First-principles data

## Al(N(CH3)2) adsorbed on Al-terminated Ni2Al3(10-11)
optB88-vdW//rev-vdW-DF2 results
remark: the same calculation in rev-vdW-DF2 missed its lab check
formation energy referenced to solid Al and gas-phase CH4, NH3 and H2: 0.60 eV

## Pd2Si (space group P-62m, no. 189), Cl trapped at a vacancy of Si, the lowest of the inequivalent Si sites, Cl next to 9 Pd
RPBE on rescaled r2SCAN geometries results
remark: not checked against measurements
vacancy trapping energy of interstitial chlorine neglecting zero-point energy (positive when trapping is favorable): 2.03 eV
vacancy trap binding energy for the chlorine interstitial (attraction positive, r2SCAN ZPVE included): 2.03 eV